compound	space group	method	theoretical band gap [eV]
Zn2Au3TaO6	C2/m	r²SCAN	1.03